Computed values

DFT-r2SCAN predicts that Pb3GeO8 (space group P2) (-1.5% biaxial strain in the (001) plane) has an E_strain of 4.425 meV/atom and a direction-averaged in-plane stress σ_ip (positive for tension) of -3.602 GPa.
DFT-PBEsol gives In5GaAs2Sb4 (space group Pm) (-0.5% uniaxial strain along [010]) an E_strain of 0.207 meV/atom and a uniaxial stress (tension positive) of -0.378 GPa.
rev-vdW-DF2 predicts that monoclinic PtSi₂O₄ (space group P2₁/c) (-1% uniaxial deformation along [100]) has an E_strain of 1.078 meV/atom and a uniaxial stress (tension positive) of -3.034 GPa.
MACE-MPA-0 (machine-learned potential) predicts that orthorhombic V₂Pt₃ (space group Immm) ((100) biaxial strain, ε = -3%) has an E_strain of 37.28 meV/atom and a direction-averaged in-plane stress σ_ip (positive for tension) of -13.52 GPa.
DFT-PBEsol predicts that wolframite-type ScTaO₄ (+1.2% uniaxial deformation along [010]) has an E_strain of 0.757 meV/atom and a uniaxial stress (tension positive) of 1.938 GPa.
DFT-PBEsol gives double perovskite Ba₂MgUO₆ (ε_biax = +3% in the (111) plane, all other strains zero) an E_strain of 20.62 meV/atom and a direction-averaged in-plane stress σ_ip (positive for tension) of 7.045 GPa.
DFT-r2SCAN gives Zn5HgSe3Te3 (space group P3m1) (+2.25% shear strain between [11-20] and [1-100]) an E_strain of 0.861 meV/atom and a shearing stress (τ) of 0.497 GPa.
PET-OMat-S (machine-learned potential) predicts that monoclinic Mg₄AuCu₂Al (space group C2/m) (sheared by +0.75% between the [100] and [010] axes) (remark: doubtful) has an E_strain of 0.093 meV/atom and a shearing stress (τ) of 0.231 GPa.
PET-OMAD-S (machine-learned potential) predicts that trigonal Pd₂In₃ (space group P-3m1) (ε_biax = -3% in the (10-10) plane, all other strains zero) has an E_strain of 28.92 meV/atom and a direction-averaged in-plane stress σ_ip (positive for tension) of -8.555 GPa.
r2SCAN+D3(BJ) gives monoclinic In₂Ga₄Te₅Se (space group Cm) ((010) biaxial strain, ε = -3%) an E_strain of 9.923 meV/atom and a direction-averaged in-plane stress σ_ip (positive for tension) of -1.728 GPa.
MACE-MPA-0+D3(BJ) (machine-learned potential) gives orthorhombic K₄Li₂AlGaP₄ (space group I222) ((001) biaxial strain, ε = -0.75%) an E_strain of 0.596 meV/atom and a direction-averaged in-plane stress σ_ip (positive for tension) of -0.584 GPa.
DFT-PBEsol predicts that Mg2In4AlZnSn4 (space group I222) (-0.5% biaxial strain in the (010) plane) has an E_strain of 0.276 meV/atom and a direction-averaged in-plane stress σ_ip (positive for tension) of -0.461 GPa.
DFT-PBEsol gives monoclinic Y₆ScGaN₈ (space group P2/m) ((001) biaxial strain, ε = +3%) an E_strain of 26.82 meV/atom and a direction-averaged in-plane stress σ_ip (positive for tension) of 10.38 GPa.
PET-OMat-S (machine-learned potential) predicts that monoclinic Ca₄SbBr₅ (space group C2/m) (uniaxial [010] strain of +3%, laterally clamped) has an E_strain of 4.022 meV/atom and a uniaxial stress (tension positive) of 1.208 GPa.
PET-OMat-S+D3(BJ) (machine-learned potential) gives rhombohedral ordered In₀.₂₅Ga₀.₇₅N (space group R3m) (sheared by +4.5% between the [0001] and [1-100] axes) an E_strain of 6.029 meV/atom and a shearing stress (τ) of 3.417 GPa.
DFT-PBEsol predicts that monoclinic In₅P₂Bi₂Sb (space group C2) (ε_biax = +1.5% in the (001) plane, all other strains zero) has an E_strain of 3.809 meV/atom and a direction-averaged in-plane stress σ_ip (positive for tension) of 1.518 GPa.